Computed values

amorphous SiO2 with 4.1 OH/nm², band of the bend of OH bonded to Si (mixed with the Si-O stretch of OH bonded to Si; motion of the slab's own bonds; the higher in wavenumber of 2 such; one mode per cell) at the reacting site after the step O-H* + HfCl4 → O-HfCl3* + HCl, cell area 1.5 nm² | r2SCAN+rVV10 (remark: such values missed their lab check in r2SCAN+rVV10; one small patch, and a learned potential made the glass; the product may have lower forms) | ω_harm 986 cm⁻¹